Relaxed structures from a DFT study of Ca on Zr's site next to Ti on Zr's site in ZrO2 (P21/c)

They can include metastable forms, forms that only their symmetry keeps from distorting, and reference structures, such as a clean host or a free molecule. Many lattices were held, and may come from another functional. Learned potentials proposed many of the starting structures, and made any amorphous part.

A supercell with the defect (1 Ca, 96 O, 1 Ti and 46 Zr atoms, charge -1, net moment 1 μB), relaxed in HSE06:
144
Lattice="-4.2917 -10.4497 -5.2508 4.2917 -10.4497 5.2508 -11.1685 5.2249 5.2802" pbc="T T T"
Zr -3.408 -10.223 -3.754
O -4.935 -9.069 -2.739
O -4.482 -6.536 -2.48
O -4.332 -11.617 -2.323
O -2.596 -9.524 -1.858
O -2.633 -14.776 -1.835
O -2.623 -4.336 -1.837
O -7.695 -9.55 -1.73
Zr -6.067 -5.461 -1.512
Zr -6.063 -10.643 -1.41
Zr -3.814 -13.312 -1.083
Zr -8.96 -8.103 -1.105
Zr -3.804 -8.052 -1.104
O -2.084 -17.359 -0.834
O -7.277 -12.162 -0.761
O -2.119 -12.15 -0.791
O -12.412 -6.945 -0.773
O -7.253 -6.936 -0.771
O -2.096 -6.94 -0.793
O -0.212 -19.653 -0.136
O -5.382 -14.412 -0.135
O -0.236 -14.399 -0.123
O -10.53 -9.191 -0.072
O -5.345 -9.171 -0.076
O -0.217 -9.172 -0.14
O -10.537 -3.96 -0.111
O -5.344 -4.001 -0.106
O -0.261 -3.955 -0.138
O -10.082 -6.498 0.136
O -4.919 -6.518 0.146
O -4.946 -11.723 0.188
O -3.049 -13.96 0.788
O -8.206 -8.729 0.832
O -3.02 -8.743 0.794
O -13.357 -3.511 0.804
O -8.2 -3.528 0.801
O -2.987 -3.501 0.789
Ti -1.393 -2.577 0.888
Zr -1.357 -18.063 1.087
Zr -6.508 -12.842 1.13
Zr -1.34 -12.828 1.094
Zr -11.643 -7.612 1.118
Zr -6.5 -7.618 1.122
Zr -1.319 -7.615 1.102
Zr -11.647 -2.4 1.116
Zr -6.497 -2.388 1.111
Zr -4.246 -15.464 1.535
Zr 0.898 -15.457 1.526
Zr -9.405 -10.225 1.548
Zr 0.916 -10.227 1.521
Zr -9.4 -5.01 1.535
Zr -4.259 -5.033 1.541
Zr 0.896 -4.978 1.524
Ca -4.167 0.112 1.518
Zr -4.232 -10.22 1.561
O -2.516 -16.54 1.837
O -12.842 -6.115 1.846
O -2.532 -6.115 1.831
O -7.701 -0.897 1.846
O -2.536 -11.352 1.854
O -7.692 -11.345 1.857
O -7.692 -6.131 1.859
O -1.971 -1.147 1.935
O -0.637 -3.737 2.428
O -5.81 -14.337 2.507
O -0.666 -14.31 2.504
O -10.968 -9.097 2.533
O -5.817 -9.105 2.53
O -0.63 -9.101 2.479
O -10.958 -3.886 2.513
O -5.822 -3.934 2.5
O -5.884 1.381 2.599
O -0.189 -11.785 2.72
O -5.32 -17.009 2.758
O -10.51 -11.793 2.768
O -5.372 -11.793 2.782
O -10.512 -6.567 2.766
O -5.348 -6.57 2.762
O -0.215 -6.528 2.751
O -10.52 -1.352 2.768
O -5.429 -1.444 2.791
O -8.624 -14.788 3.438
O -3.472 -14.765 3.424
O 1.68 -9.586 3.425
O -3.484 -9.545 3.431
O -8.635 -4.332 3.437
O -3.483 -4.324 3.409
O -8.643 -9.558 3.45
O -8.66 0.874 3.45
Zr -6.909 -15.915 3.731
Zr -12.067 -10.668 3.746
Zr -1.791 -5.459 3.739
Zr -12.081 -5.435 3.735
Zr -6.924 -5.444 3.744
Zr -12.085 -0.231 3.734
Zr -6.9 -0.211 3.725
Zr -6.925 -10.67 3.753
Zr -1.757 -10.667 3.754
Zr 0.428 -13.277 4.125
Zr -9.826 -13.288 4.165
Zr -4.678 -13.283 4.166
Zr -9.835 -8.056 4.176
Zr -4.671 -8.059 4.181
Zr 0.49 -8.067 4.18
Zr -9.817 -2.828 4.171
Zr -4.691 -2.845 4.164
Zr -9.828 2.395 4.182
O -8.116 -12.176 4.469
O 2.186 -12.21 4.493
O -3.024 -12.13 4.484
O -8.125 -6.94 4.486
O -2.98 -6.916 4.473
O -8.118 -1.721 4.483
O -1.148 -9.132 5.06
O -6.245 -3.961 5.145
O -6.246 -9.18 5.153
O -0.687 -11.842 5.278
O -10.923 -11.716 5.391
O -5.803 -11.719 5.402
O -10.946 -6.489 5.388
O -5.794 -6.498 5.398
O -0.631 -6.489 5.384
O -10.936 -1.255 5.399
O -5.785 -1.27 5.403
O -10.967 3.89 5.43
O 1.298 -8.644 5.986
O -9.071 -8.734 6.069
O -3.916 -8.733 6.063
O -9.059 -3.51 6.072
O -3.91 -3.527 6.066
O -9.064 1.713 6.06
Zr -2.153 -7.673 6.379
Zr -7.357 -7.621 6.376
Zr -7.356 -2.38 6.372
Zr -5.105 -10.228 6.802
Zr -5.092 -5.018 6.803
O -8.554 -11.35 7.098
O -8.551 -6.142 7.131
O -3.384 -6.144 7.106
O -8.547 -0.875 7.095
O -6.683 -9.105 7.777
O -6.668 -3.888 7.778
O -6.217 -6.568 8.034
Zr -7.78 -5.464 9.023
